When a C atom (bonded to 2 H and C, and to Ir of the surface; one of 2 alike) of intact adsorbed C2H4 on bare (111)-oriented iridium surface (0.98 nm⁻² coverage) is calculated with r²SCAN ΔSCF on r²SCAN+rVV10 geometries, the core-level C 1s binding energy (from the Fermi level, calibrated to one measured line) is 282.95 eV.